crystal; system; method; remark; result
initially bare amorphous HfO2, after adsorbing 2.5 HF per nm²; 1.20 nm² cell; r²SCAN+rVV10; "a rebuilt layer, which a real surface needn't reach; one patch of a glass that a learned potential made"; "mean QTAIM (Bader) atomic charge in the starting surface, surface O subsequently bonded to 1 added H -1.28 e; mean Bader charge of surface O bonded to 1 added H, after modification -1.30 e; mean d(O–Hf) of intact back bonds, pre-modification, surface O receiving 1 added H 1.980 Å; mean bond distance from surface O carrying 1 added H to its back-bonded Hf neighbors, intact bonds, after modification 2.258 Å"
Si0.5Ge0.5(100)-(2×1) with one H per dimer atom, after adsorption of 2.4 HF per nm²; lateral cell area of 1.23 nm²; r²SCAN+rVV10; "a rebuilt layer, which a real surface needn't reach; one random arrangement of the alloy"; "mean QTAIM (Bader) atomic charge in the starting surface, surface Si subsequently bonded to 1 added H 0.07 e; mean Bader charge of surface Si bonded to 1 added H, after modification 0.79 e; average bond length d_avg of unbroken back bonds to Ge and Si (pre-modification, surface Si that bonds to 1 added H) 2.386 Å; mean interatomic distance along the retained back-bonds between surface Si bound to 1 newly introduced H and its Ge and Si neighbours, following modification 2.373 Å"